{"compound": "TiAu₂Cd", "space_group": "Fm3̄m", "method": "PBEsol", "volumetric mass density [g/cm3]": 13.32, "average distance from each atom to its closest neighbor [Å]": 2.820, "a-axis length [Å]": 6.513, "Ti-site bond length averaged over the 8 nearest neighbours [Å]": 2.820}
{"compound": "Cu2ZnCl4", "space_group": "I-42m", "method": "r²SCAN", "volumetric mass density [g/cm3]": 3.665, "average distance from each atom to its closest neighbor [Å]": 2.291, "a-axis length [Å]": 5.368, "lattice constant c [Å]": 10.51, "Cl-site bond length averaged over the 3 nearest neighbours [Å]": 2.306}
{"compound": "Rb2MgSiSe4", "space_group": "I-42m", "method": "HSE06", "volumetric mass density [g/cm3]": 3.824, "average distance from each atom to its closest neighbor [Å]": 2.599, "a-axis length [Å]": 8.366, "lattice constant c [Å]": 6.690, "Se-site bond distance averaged over the first neighbor shell [Å]": 2.298}
{"compound": "ordered Zr₀.₅Ti₀.₂₅Hf₀.₂₅O₂", "space_group": "Imm2", "method": "HSE06", "volumetric mass density [g/cm3]": 6.168, "average distance from each atom to its closest neighbor [Å]": 2.011, "a-axis length [Å]": 6.754, "lattice constant b [Å]": 6.757, "lattice constant c [Å]": 6.333, "Hf-site bond length averaged over the 6 nearest neighbours [Å]": 2.073}
{"compound": "CsAuS₂", "space_group": "P4/mbm", "method": "r²SCAN", "volumetric mass density [g/cm3]": 5.530, "average distance from each atom to its closest neighbor [Å]": 2.678, "a-axis length [Å]": 8.112, "lattice constant c [Å]": 3.595, "Cs-site bond length averaged over the 14 nearest neighbours [Å]": 3.749}
{"compound": "ordered Ba₂PCl₀.₅Br₀.₅", "space_group": "P2/m", "method": "r²SCAN", "volumetric mass density [g/cm3]": 4.113, "average distance from each atom to its closest neighbor [Å]": 3.251, "a-axis length [Å]": 8.112, "lattice constant b [Å]": 4.683, "lattice constant c [Å]": 8.183, "conventional unit cell angle β [deg]": 109.3}
{"compound": "KRb₃Br₃ClF₄", "space_group": "Amm2", "method": "r²SCAN", "volumetric mass density [g/cm3]": 3.487, "average distance from each atom to its closest neighbor [Å]": 2.503, "a-axis length [Å]": 5.617, "lattice constant b [Å]": 5.643, "lattice constant c [Å]": 19.43, "mean nearest-neighbor distance d_NN(Cl) [Å]": 2.232}
{"compound": "MgAlSiN₃", "space_group": "P2₁", "method": "HSE06", "volumetric mass density [g/cm3]": 3.200, "average distance from each atom to its closest neighbor [Å]": 1.811, "a-axis length [Å]": 5.443, "lattice constant b [Å]": 4.896, "lattice constant c [Å]": 5.455, "conventional unit cell angle β [deg]": 119.9}
{"compound": "K₂AuLiS₂", "space_group": "C2/m", "method": "r²SCAN", "volumetric mass density [g/cm3]": 3.322, "average distance from each atom to its closest neighbor [Å]": 2.579, "a-axis length [Å]": 14.95, "lattice constant b [Å]": 4.636, "lattice constant c [Å]": 4.994, "conventional unit cell angle β [deg]": 90.05}
{"compound": "YCu", "space_group": "P6₃/mmc", "method": "PBEsol", "volumetric mass density [g/cm3]": 5.821, "average distance from each atom to its closest neighbor [Å]": 2.620, "a-axis length [Å]": 4.662, "lattice constant c [Å]": 4.622, "Cu-site bond length averaged over the 8 nearest neighbours [Å]": 2.774}
{"compound": "ullmannite-type IrBiTe", "method": "r²SCAN", "volumetric mass density [g/cm3]": 12.40, "average distance from each atom to its closest neighbor [Å]": 2.706, "a-axis length [Å]": 6.567, "Te-site bond length averaged over the 4 nearest neighbours [Å]": 2.741, "lab value": "IrBiTe (pyrite-type derivative): density 12.79 g/cm³ (298 K, X-ray density)"}
{"compound": "ScNb₂Zn₆", "space_group": "P6/mmm", "method": "r²SCAN", "volumetric mass density [g/cm3]": 7.320, "average distance from each atom to its closest neighbor [Å]": 2.571, "a-axis length [Å]": 7.364, "lattice constant c [Å]": 3.009, "Nb-site bond length averaged over the 14 nearest neighbours [Å]": 2.891}
{"compound": "Ru3Sn2Si", "space_group": "Cmmm", "method": "r²SCAN", "volumetric mass density [g/cm3]": 10.35, "average distance from each atom to its closest neighbor [Å]": 2.605, "a-axis length [Å]": 4.484, "lattice constant b [Å]": 13.18, "lattice constant c [Å]": 3.088, "Sn-site bond length averaged over the 14 nearest neighbours [Å]": 2.908}
{"compound": "In₃BP₃Sb", "space_group": "Amm2", "method": "r²SCAN", "volumetric mass density [g/cm3]": 4.979, "average distance from each atom to its closest neighbor [Å]": 2.307, "a-axis length [Å]": 4.062, "lattice constant b [Å]": 8.055, "lattice constant c [Å]": 11.62, "In-site bond length averaged over the 4 nearest neighbours [Å]": 2.587}
{"compound": "SnTe", "space_group": "R3m", "method": "PBEsol", "volumetric mass density [g/cm3]": 6.568, "a-axis length [Å]": 4.448, "lattice constant c [Å]": 10.90, "lab value": "SnTe (cubic, Fm-3m): density 6.5 g/cm³ (298 K)"}
{"compound": "PtPd₂Al", "space_group": "P4/mmm", "method": "r²SCAN", "volumetric mass density [g/cm3]": 12.39, "average distance from each atom to its closest neighbor [Å]": 2.729, "a-axis length [Å]": 3.859, "lattice constant c [Å]": 3.913, "Al-site bond length averaged over the 12 nearest neighbours [Å]": 2.742}